DFT results

We ran LAK ΔSCF on r²SCAN geometries on the O atom (of those within 4 Å) whose 1s level changes most at interstitial H (charge -1) in amorphous In-Ga-Zn oxide (In:Ga:Zn = 2:1:2) (remark: not checked against measurements; a learned potential made the glass; without the cell's charged background, about 0.2 eV higher per unit of positive charge; some sites aren't minima in HSE06; some sites include a lasting rearrangement of the glass; most sites probably have a lower form) and found that its relative O 1s binding energy (O mean in the defect-free film set to zero), mean across the 4 sites with 1 In + 3 Zn coordination is -0.42 eV.

We ran HSE06 ΔSCF on r²SCAN geometries on a vacancy–hydrogen defect pair (V_O–H_i) in C-type yttrium oxide (charge +1, atom: O with 4 Y at 2.18 to 2.35 Å, 4.6 Å from the defect) (remark: such values missed their lab check; the H fills the vacancy) and found that its O 1s core-level binding energy shift from the defect-free crystal is 0.44 eV.

We ran PBEsol ΔSCF on r²SCAN geometries on Nb on Zr's site next to a vacancy of O in monoclinic ZrO2 (P21/c) (charge +1, on the O site with 3 Zr at 2.05 to 2.16 Å, atom: O with 1 Nb at 1.90 Å and 2 Zr at 2.15 to 2.28 Å, 1.9 Å from the defect) (remark: such values missed their lab check) and found that its O 1s binding energy shift with respect to the corresponding site in the pristine bulk is 0.72 eV and its O 1s core-level shift with respect to the site-averaged pristine bulk value is 0.49 eV.

We ran HSE06 ΔSCF on r²SCAN geometries on Mg on Si's site next to interstitial O in 4H-SiC (P63mc) (4H polytype, charge 0, on the C site with 4 Si at 1.88 to 1.90 Å and the Si site with 4 C at 1.88 to 1.89 Å, atom: O with 1 C at 1.32 Å, 1 Si at 1.67 Å and 1 Mg at 1.97 Å, part of the defect) (remark: such values missed their lab check; less sure, as charge may have moved towards the hole) and found that its O 1s BE shift referenced to the oxygen-on-carbon defect with charge +2 is -0.93 eV.

When a random atom in a-In-Zn-O (cation ratio In:Zn = 1:2) (defectless) is calculated with r²SCAN ΔSCF (remark: not checked against measurements; a learned potential made the glass), the mean O 1s core-level binding-energy shift over 56 sites (relative to the O mean in the defect-free film) is -0.01 eV, the O 1s core-level binding energy shift relative to the O average in the defect-free film (minimum over 56 sites) is -0.84 eV, the O 1s binding energy minus its mean over O atoms in the defect-free film, highest of 56 sites is 0.49 eV, the 1σ spread of the O 1s core-level binding-energy shift over 56 sites is 0.28 eV, the relative O 1s binding energy (O mean in the defect-free film set to zero), mean across the 4 sites with 2 In + 1 Zn coordination is -0.17 eV and the relative O 1s binding energy (O mean in the defect-free film set to zero), mean across the 17 sites with 2 In + 2 Zn coordination is -0.08 eV.

We ran LAK ΔSCF on r²SCAN geometries on an O atom (neighbours Ga at 1.82 Å (which has 4 O), Ga at 1.86 Å (4 O), In at 2.18 Å (5 O)) in amorphous In-Ga-Zn oxide (In:Ga:Zn = 1:2:1) (defect-free, quenched sample 5) (remark: not checked against measurements; a learned potential made the glass) and found that its O 1s chemical shift in binding energy, referenced to the average of all O sites in the defect-free film is 0.50 eV.

When a surface O atom (bonded to H and 2 La; 0.1 Å above the adsorbate-free surface's top heavy atom) beside the adsorbed product of the step O-Zr(NEtMe)3* + H2O → O-Zr(NEtMe)2(OH)* + HNEtMe (earlier: Zr(NEtMe)4 binds at O-H and loses NEtMe as HNEtMe) on hydroxyl-covered hexagonal La2O3(0001) bearing 10.0 OH groups per square nanometer (surface coverage 0.83 nm⁻²) is calculated with r²SCAN ΔSCF on r²SCAN+rVV10 geometries (remark: its lab check passed, but had no case like this; one of several forms of this termination; the surface is metastable, as it has a lower form; the substrate's O line converged slowly; the product may have lower forms; a little less sure, as it converged slowly), the O 1s core-level shift with respect to the substrate line is 2.31 eV and the relaxation contribution to the O 1s chemical shift with respect to the substrate peak is 1.40 eV.

We ran r²SCAN ΔSCF on an O atom (of a hydroxyl; neighbours In at 2.15 Å (which has 5 O), In at 2.20 Å (6 O), In at 2.25 Å (6 O); H at 0.986 Å; 0.99 Å from the defect) at interstitial H (charge +1; as a hydroxyl; nearest metals In at 2.5 Å, In at 2.7 Å, Ga at 2.7 Å, In at 2.7 Å and In at 2.9 Å) in amorphous In-Ga oxide (In:Ga = 2:1) (remark: a learned potential made the glass; without the cell's charged background, about 0.2 eV higher per unit of positive charge) and found that its O 1s chemical shift in binding energy, referenced to the average of all O sites in the defect-free film is 1.87 eV.

When an O atom (neighbours Ga at 1.94 Å (which has 4 O), Ga at 1.97 Å (5 O), Ga at 2.07 Å (5 O); 2.23 Å from the defect) at an O vacancy holding one H (charge +1; as H on metal; the missing O was bonded to 3 Ga; nearest metals Ga at 1.8 Å, Ga at 1.8 Å, Ga at 2.0 Å, Zn at 2.9 Å and Ga at 3.0 Å) in a-Ga-Zn-O (cation ratio Ga:Zn = 5:1) is calculated with r²SCAN ΔSCF (remark: not checked against measurements; a learned potential made the glass; without the cell's charged background, about 0.2 eV higher per unit of positive charge), the O 1s chemical shift in binding energy, referenced to the average of all O sites in the defect-free film is -0.15 eV.

We ran r²SCAN ΔSCF on HSE06 geometries on an O atom (bonded to 2 Al at 1.76 to 1.86 Å and 1 Ga at 1.83 Å; 3.3 Å from the defect's centre; 0.1 Å into the amorphous Al2O3 from the interface) at an O vacancy with added NH (charge 0; 0.6 Å into the amorphous Al2O3 from the interface) in a stack of all-amorphous Al2O3-on-InGa3Zn2O8 stack (remark: atoms' shifts narrowly missed their lab check; one small model of the interface; includes a wider rearrangement of the stack) and found that its ΔBE(O 1s) vs. the interior mean of defect-free amorphous Al2O3 is 0.18 eV.

We ran r²SCAN ΔSCF on HSE06 geometries on an O atom (bonded to 2 Si at 1.61 to 1.67 Å with an angle of 135°; 3.3 Å from the defect's centre; 0.8 Å into the amorphous SiO2 from the interface) at a Si dangling bond (backed by three Si) (charge -1; 0.5 Å into the Si from the interface) in a stack of compressively strained SiO2/Si(001) (1.5% biaxial) (remark: atoms' shifts narrowly missed their lab check; one small model of the interface) and found that its ΔBE(O 1s) vs. the interior mean of defect-free amorphous SiO2 is -1.71 eV.

We ran HSE06 ΔSCF on an O atom (bonded to 2 Si at 1.62 to 1.63 Å with an angle of 136°; 4.8 Å from the defect's centre; 2.6 Å into the amorphous SiO2 from the interface) at an O vacancy (charge 0; 4.8 Å into the amorphous SiO2 from the interface) in a stack of all-amorphous Al2O3-on-SiO2 stack (remark: atoms' shifts narrowly missed their lab check; one small model of the interface) and found that its defect-induced shift in the O 1s binding energy of the same atom is -0.06 eV.